Calculated properties

4H-carborundum, complex of a C vacancy and a C vacancy, both defects at cubic (k) sites of the C sublattice, net magnetic moment 1 μB when the charge is +1 and 0 μB when it is 0 by DFT-r2SCAN (remark: such values missed their lab check) → E(q = +1, R<sub>eq</sub> of q = 0) − E(q = +1, R<sub>eq</sub> of q = +1) 0.45 eV, Huang–Rhys S of the final charge state +1 after a vertical transition at the geometry of charge state 0 8.9, effective phonon frequency ħΩ for charge state +1 in the +1/0 configuration coordinate diagram 44 meV, E(q = 0, R<sub>eq</sub> of q = +1) − E(q = 0, R<sub>eq</sub> of q = 0) 0.48 eV, Huang–Rhys S of the final charge state 0 after a vertical transition at the geometry of charge state +1 8.6, effective phonon frequency ħΩ for charge state 0 in the +1/0 configuration coordinate diagram 49 meV
SiOCH model surface of methylated a-SiO<sub>2</sub> (2.8 Si-CH<sub>3</sub>/nm², 1.4 OH/nm²), reaction Ru(dmbd)(CO)3 → Ru(dmbd)(CO)2* + CO (Ru(dmbd)(CO)3 = tricarbonyl(2,3-dimethylbutadiene)ruthenium) at a full inhibitor layer of acetic acid (bound by AcOH + OH* → C2H3O2* + H2O; 0.7 per nm²), 1.45 nm² supercell by ωB97M-V//r2SCAN+rVV10 (remark: not checked against measurements; one patch of a glass that a learned potential made; the slab may have a lower form) → adsorbed-product state energy with respect to the isolated reactants 0.64 eV, reaction energy between isolated reactants and isolated products 0.89 eV
free pair of neutral silicon and barium atoms, energetically lowest electronic state obtained by scalar-relativistic r2SCAN → energy of the next electron configuration found above the lowest at 0.25 Å separation 0.12 eV, energy of the next electron configuration found above the lowest at 0.35 Å separation 0.65 eV, energy of the next electron configuration found above the lowest at 0.5 Å separation 0.15 eV, energy of the next electron configuration found above the lowest at 0.6 Å separation 0.01 eV, energy of the next electron configuration found above the lowest at 0.7 Å separation 0.53 eV, energy of the next electron configuration found above the lowest at 0.8 Å separation 0.75 eV
amorphous InGaZnO4 of low density (4.75 g/cm³), O atom (neighbours Ga at 1.88 Å (which has 4 O), Ga at 1.95 Å (4 O), Ga at 2.02 Å (4 O); 1.68 Å from the defect) at an O vacancy (charge +2; the missing O was bonded to 1 In and 2 Ga; nearest metals Ga at 1.9 Å, Ga at 2.0 Å, In at 2.4 Å, Ga at 3.3 Å and Ga at 3.5 Å) by DFT-r2SCAN (remark: not checked against measurements; a learned potential made the glass; without the cell's charged background, about 0.2 eV higher per unit of positive charge; with the core hole its sign may differ) → initial-state O 1s core-level binding energy shift relative to the O average in the defect-free film 1.07 eV, initial-state ΔBE(O 1s) vs. the same atom without the defect 1.08 eV
reaction of HF with GeF<sub>3</sub>(GeH<sub>3</sub>) in water to give GeF<sub>4</sub> and GeH<sub>4</sub>, in pure water, 1 M undissociated molecules, continuum solvation only by PBE0-D3(BJ)/SMD//B3LYP-D4 (remark: checked against only a few measurements; the continuum hydrates HF too weakly) → Gibbs free energy change for the reaction at 25 °C 41.8 kJ mol⁻¹
clean (10-10) surface of AlN, reaction NH3(g) → NH2* + H* (dissociative adsorption; NH2 goes to the Al atom and H to the N atom) at two top atoms that surface each other across a trough (bare Al and bare N), 1.23 nm² surface cell by ωB97M-V//r2SCAN+rVV10 (remark: not checked against measurements) → ΔE<sub>ads</sub> before reaction (negative if bound) -1.89 eV, E(product) − E(separated reactants) -2.06 eV
gaseous TaF⁺, quartet, cation of: tantalum monofluoride by PBE0-D3(BJ)//ωB97X-D3(BJ) (remark: the doublet is spin-contaminated, so the true gap may differ much) → ΔE<sub>elec</sub> (doublet − quartet) 0.48 eV
a-Al<sub>2</sub>O<sub>3</sub> with an OH site density of 7.2 sites/nm², reaction OctSH → C8H17S* + H* (by S-H scission; OctSH = 1-octanethiol), surface cell area 2.22 nm², p = 10 Pa by transition-state theory on optB88-vdW//r2SCAN+rVV10 (remark: r2SCAN+rVV10 missed its lab check on sticking probabilities; one patch of a glass that a learned potential made; the slab has a lower form; with estimated vibrations) → log10 of the forward rate constant from the adsorbed state (s⁻¹) at 250 °C 6.1
amorphous In<sub>2</sub>O<sub>3</sub> (a-In<sub>2</sub>O<sub>3</sub>), O atom (bonded to 3 In at 2.05 to 2.11 Å), non-defective cell, melt-quench realization 3 by r2SCAN with semicore states (remark: such values missed their lab check; a learned potential made the glass) → C_Q(¹⁷O) 5.04 MHz
single Pd atom on freestanding 1T-SnS<sub>2</sub> monolayer with one S vacancy in the top S layer by RPBE on r2SCAN+rVV10 geometries (remark: not checked against measurements; from below, a trap on the path costs more to leave) → permeation barrier through the sheet from the upper side, relative to the adsorption site where the atom lands 1.51 eV, crossing barrier from the lower face to the upper face, with the landed adatom as initial state 1.38 eV
dissociation of adsorbed CHCHCHCCHO into adsorbed CHCHCHCCO and H on Cu(111) by r2SCAN+rVV10//rev-vdW-DF2 (remark: the same calculation in rev-vdW-DF2 missed its lab check) → activation energy (E<sub>a</sub>) relative to the adsorbed reactant state 0.97 eV
polycrystalline MnP-type NiSi interconnect line with 1 nm of nonconducting liner, AR = 2 (depth/width), T = 295 K, fully diffuse walls (p = 0), grain size equal to line width by r2SCAN + a Boltzmann-Landauer line model (remark: not checked against measurements; some of the line model's inputs missed their lab checks; the comparison may favor copper; the grain boundaries' resistance may not be converged; the grain boundaries' resistance may depend on the cell) → normalized line resistance vs. a Cu line with a 2 nm liner, 10 nm wide trench 2.86, normalized line resistance vs. a Cu line with a 2 nm liner, 20 nm wide trench 3.98, normalized line resistance vs. a Cu line with a 2 nm liner, 50 nm wide trench 4.78